{"compound": "IrRh2Al3", "space_group": "P4/mmm", "system": "(110) surface, 8.4 Å film", "method": "hybrid DFT (HSE06)", "computed band gap [eV]": 0.0}
{"compound": "(100)-oriented SrNbNO2 surface", "space_group": "I4cm, tetragonal", "system": "8.3-Å-thick slab", "method": "hybrid DFT (HSE06)", "computed band gap [eV]": 3.2, "expt.": "bulk SrNbNO2 (phase not stated): band gap = 1.8 eV"}
{"compound": "(100)-oriented SrNi5P2 surface", "space_group": "Immm, orthorhombic", "system": "9.1-Å-thick slab", "method": "DFT (PBEsol)", "computed band gap [eV]": 0.0}
{"compound": "GaAlSb2", "space_group": "I-42d, tetragonal", "method": "MS0", "computed band gap [eV]": 1.1}
{"compound": "Cu3AgBr2Cl6", "space_group": "Cm", "method": "rev-vdW-DF2", "computed band gap [eV]": 0.0}
{"compound": "Mn2Fe2Ni", "space_group": "Cm, monoclinic", "method": "hybrid DFT (HSE06)", "computed band gap [eV]": 0.0}
{"compound": "Mg2NbSb3", "space_group": "Cmcm, orthorhombic", "method": "HSE12s", "computed band gap [eV]": 0.0}
{"compound": "Co5NiGa6", "system": "(010) film, ≈12-Å-thick layer, film plane {110} in the underlying cubic frame, outermost Co exchanged for Rh", "method": "hybrid DFT (HSE06)", "computed band gap [eV]": 0.0}